Computed values

crystal  space group  case  method  remark  result
hydroxylated monoclinic HfO₂(1̄11) with 2.3 terminal and 2.3 bridging OH/nm²  -  reaction O-H* + CoCp2 → O-Co(C5H5)* + CpH (first ligand exchange), 1.31 nm² surface cell  r2SCAN+rVV10  this method missed its lab check on barriers; a higher saddle may lie on the way; a spin crossing wasn't calculated; the barrier may be largely the molecule's release from another site  activation barrier (from the adsorbed state) 1.24 eV; transition-state energy (relative to the separated reactants) 0.22 eV; reverse barrier (from the adsorbed products) 0.36 eV; overall barrier (largest rise from any state to a later one, desorption included) 1.24 eV
rock salt PbSe  Fm3̄m  palladium in an interstitial position, using elemental reference phases for the atomic chemical potentials  rev-vdW-DF2 with HSE06 band edges  a lower state may be missing; not checked against measurements  formation energy with Fermi level in mid gap 0.80 eV; most stable charge with Fermi level in mid gap 0.00 e